Zn2GeO4 (space group I-42d) | DFT (PBEsol) | heat of formation: -1.62 eV atom⁻¹
Pb7S2Se2Te3 (space group P-1) | DFT (r2SCAN) | heat of formation: -0.59 eV atom⁻¹
ScAgSnS4 (space group Imma) | MACE-MPA-0+D3(BJ) (machine-learned potential) | heat of formation: -1.01 eV atom⁻¹
FeSi2 (space group P4/mmm) | OFR2 (remark: doubtful: it includes the strain energy of another functional's geometry) | heat of formation: -0.35 eV atom⁻¹; vs measured: formation enthalpy -77.8 kJ/mol (tetragonal)
Cs2GeBr3Cl2I (space group Cm) | mBEEF | heat of formation: -1.39 eV atom⁻¹
Li2SiSe3 (space group Cmc21) | DFT (PBEsol) | heat of formation: -0.85 eV atom⁻¹
Mg2PbSiP4 (space group I-4) | r2SCAN+D3(BJ) | heat of formation: -0.36 eV atom⁻¹
Hf2Nb2CN3 (space group P2/m) | DFT (r2SCAN) | heat of formation: -1.33 eV atom⁻¹